Calculated properties

formula	system	theory	remark	reaction energy to form it from the gases H$_2$O, CH$_4$ and H$_2$ [eV]
HCOO* on Ru(0001) bearing 1.9 pre-adsorbed 1,3-cyclohexadiene (chd) molecules per nm²	1.59 nm² cell, chd: 1,3-cyclohexadiene	optB88-vdW//rev-vdW-DF2	the same calculation in rev-vdW-DF2 missed its lab check on clean surfaces	0.44